Computed values

The Cd(Al) defect (site 1 of 3) in orthorhombic Al6Fe (Cmcm) (1 in 24) was studied in DFT-r2SCAN, where its density of states N(E) averaged over approximately E_F ± 0.4 eV equals 0.305 states/eV per atom. the (1 1 0) tetragonal CoFeTi2Sb2 surface (I-42d) (6.2 Å film) was studied in WC, where its density of states N(E) averaged over approximately E_F ± 0.2 eV equals 0.751 states/eV per atom, its near-E_F spin polarization equals -35.46 % and its largest atomic spin magnetic moment equals 1.701 μB.